HgCo2Gd2 [Cmmm]
functional: DFT-r2SCAN
bulk modulus K: 73 GPa

baddeleyite-type TaON
functional: r2SCANh
net magnetic moment μ: 0.0 Bohr magnetons per atom

Sc2Tc3Si4 [P21/c]
functional: DFT-r2SCAN
E_f: -0.8 eV atom⁻¹

TaSe4 [C2/c]
functional: r2SCAN+rVV10
bulk modulus K: 33 GPa

Ta5C4 [I4/m], spin polarisation off
functional: DFT-r2SCAN
mass per unit volume: 14.53 g/cm^3
E_coh: 8.46 eV atom⁻¹
DOS at the Fermi level: 0.313 per eV per atom

GaPdY2 [Pmma]
functional: DFT-r2SCAN
bulk modulus K: 80 GPa

PdTiZr(103) [P4/nmm]
functional: r2SCAN+rVV10
surface formation energy: 2.0 J/m2

Al2Hg3Se6 [R3]
functional: DFT-r2SCAN
volume per atom: 28 A^3/atom

Cs3CaCu4S8O32 [P1]
functional: Slack's formula on r2SCAN+U's elastic constants
κL (Slack, 300 K): 0.4 W/m-K

Zn6Mg5(010) [Cmmm]
functional: DFT-r2SCAN
surface formation energy: 0.9 J/m2

Pt3CaO6(021) [Cmmm]
functional: r2SCAN+rVV10
ionization energy: 5.2 eV

In2Rh2Ac [P4/nmm]
functional: DFT-r2SCAN
E_f: -0.6 eV atom⁻¹

chalcopyrite SnZnAs2
functional: r2SCAN+rVV10
mass per unit volume: 5.55 g/cm^3
E_coh: 3.07 eV atom⁻¹
experiment: density 5.53 g/cm³ (chalcopyrite, pycnometric)

Mn2ThGe2 [I4/mmm]
functional: DFT-r2SCAN
volume per atom: 19 A^3/atom

Te4O9(0001) [R-3]
functional: r2SCAN+rVV10
surface formation energy: 0.3 J/m2

Td-IrNbTe4 [Pmn21]
functional: r2SCAN+rVV10
volume per atom: 27 A^3/atom